First-principles data

| compound | symmetry | method | density of states within about 0.2 eV of the Fermi energy [states/eV per atom] |
|---|---|---|---|
| CaMgPd2Al2 | P-3m1 | WC | 0.418 |